## Ta3B2 (P4/mbm)
DFT (r2SCAN) results
plasma frequency: 4.8 eV
Fermi-surface rms of the electron group velocity: 0.66 ×10⁶ m/s
total DOS at the Fermi level (both spins): 0.25 per eV per atom
electron-phonon coupling parameter λep: 0.21
transport EPC parameter: 0.21
phonon energy ħω where cumulative λtr(ω) reaches λtr/2: 22 meV

## SrRh4As12 (Im-3)
DFT (r2SCAN) results
plasma frequency: 2.2 eV
Fermi-surface rms of the electron group velocity: 0.26 ×10⁶ m/s
total DOS at the Fermi level (both spins): 0.52 per eV per atom
electron-phonon coupling parameter λep: 0.69
transport EPC parameter: 0.65
phonon energy ħω where cumulative λtr(ω) reaches λtr/2: 18 meV